First-principles data

low-density amorphous InGaZnO4 (5.53 g/cm³), In atom (with a share of the trapped electrons; neighbours O at 2.11, 2.14, 2.32 and 2.47 Å; nearest metal Ga at 2.64 Å; 1.71 Å from the defect) at an O vacancy (charge 0; the missing O was bonded to 1 In and 2 Ga; nearest metals Ga at 1.6 Å, In at 1.7 Å, Ga at 2.5 Å, Zn at 3.0 Å and Ga at 3.5 Å) by HSE06 on r2SCAN geometries (remark: such values missed their lab check, which had only other elements; a learned potential made the glass; the sign means little, as η is near 1) -> quadrupole coupling C_Q of ¹¹⁵In 239 MHz, field-gradient asymmetry η 0.93